Computed values

tetragonal Y$_3$Mg$_2$Ca (110) surface (space group P4/mmm), 10.6 Å thick film by SG4 => E$_{vac}$ − E$_F$ 3.19 eV
C11b PdTi$_2$ (101) surface, 5.9 Å thick film by PBEsol => E$_{vac}$ − E$_F$ 3.62 eV
Pd$_2$MgAs, (001) slab, thickness: approx. 8 Å, indexing: ordered cell, substitution: Cd for outermost Mg by PBEsol => E$_{vac}$ − E$_F$ 4.73 eV
ZrTi2Se6, sheet by vdW-DF2 (remark: doubtful) => E$_{vac}$ − E$_F$ 5.66 eV